DFT results

* O<sub>5</sub>PV (P4/nmm), sheet, N = 2 layers: r2SCAN electron effective mass 2.16 m_0
* N<sub>11</sub>OTa<sub>6</sub>Y<sub>3</sub> (Amm2), dopants close together: HSE06 (remark: doubtful: it includes the strain energy of another functional's geometry) pair interaction energy E<sub>int</sub> (negative values indicate attraction) 0.092 eV
* theta-Al<sub>2</sub>O<sub>3</sub>, P<sub>O</sub> center (site 1 of 3), on 1 of 36 sublattice sites: HSE06 lattice parameter along the a axis 11.80 Å, cell length b 2.918 Å, unit-cell edge length c 5.736 Å, average distance from the dopant site to its 3 nearest neighbors 2.320 Å, change in average atomic volume 2.333 %
* AsCd<sub>2</sub>Na<sub>2</sub>P (P-4m2): PBEsol calculated bandgap energy 0.00 eV
* As<sub>5</sub>BGa<sub>2</sub>In<sub>2</sub> (Cm), neutral In<sub>i</sub> center, 50-atom cell, chemical potentials of the pure elements: MACE-MPA-0 (machine-learned potential) defect formation enthalpy ΔH<sub>f</sub> 1.12 eV
* AsSe<sub>2</sub> (C2/m), sheet, N = 3 layers: rVV10 cleavage energy 0.47 J/m^2
* intermetallic BaMnAl<sub>3</sub> (Pm-3m), K<sub>Ba</sub> center, on 1 of 8 sublattice sites: PBEsol D(E) averaged from about 0.4 eV below to about 0.4 eV above E<sub>F</sub> 0.443 states/eV per atom
* LaBi<sub>2</sub>Sb<sub>2</sub> (lanthanum bismuth antimonide) (Cmcm), (001) facet, 7.1 Å thick: r2SCAN (remark: doubtful: it includes the strain energy of another functional's geometry) surface energy σ 0.43 J/m^2
* HBiSe2O6 (Cmc21): HSE12 calculated direct band gap 5.416 eV
* InAlCl<sub>6</sub> (indium aluminum chloride) (C2), sheet, N = 4 layers: MACE-MPA-0+D3(BJ) (machine-learned potential) cleavage energy 0.21 J/m^2
* MgRuCoGe (magnesium ruthenium cobalt germanide) (F-43m): PBEsol volume per atom 12.8 Å³/atom
* CuCoGaO<sub>4</sub> (copper cobalt gallium oxide) (Imma): PBEsol (remark: not the ground state) D(E) averaged from about 0.4 eV below to about 0.4 eV above E<sub>F</sub> 0.622 states/eV per atom, spin polarization near the Fermi level -3.55 %, largest on-site spin moment 2.376 Bohr magnetons